First-principles data

cubic Al<sub>4</sub>SbAs<sub>3</sub> [P-43m] by PET-OMAD-S+D3(BJ) (machine-learned potential) => cell volume per atom 24 Å³ per atom
rhombohedral Ga<sub>5</sub>P<sub>3</sub>As<sub>2</sub> [R3m], on the lattice of Al5P3As2 by r2SCAN0+D4 => calculated minimum direct band gap 2.688 eV [experiment: GaP0.6As0.4 (alloy, F-43m): smallest direct gap 2.16 eV (polycrystal, 1e+17 carriers per cm³, 300 K, electroreflectance)]
MoWS<sub>4</sub>, ultrathin sheet by LDA => conduction band minimum below the vacuum level 4.2 eV
monoclinic Ta<sub>3</sub>ZrSi<sub>4</sub> [Pm] by PET-OMat-S (machine-learned potential) (remark: without LO-TO splitting) => ω<sub>max</sub>(Γ) 435 cm^-1